First-principles data

At the r2SCAN+U level, thortveitite-type Mn2P2O7 (C2/m) shows an E_f of -2.46 eV per atom.
According to DFT-r2SCAN, Mg2CuGe2 (magnesium copper germanide) (No. 12) has an E_f of -0.15 eV per atom.
At the DFT-r2SCAN level, Sr2Au7Ge (strontium gold germanide) (No. 115) shows an E_f of -0.46 eV per atom.
At the DFT-r2SCAN level, BaPdGa (C2/m) shows an E_f of -0.68 eV per atom.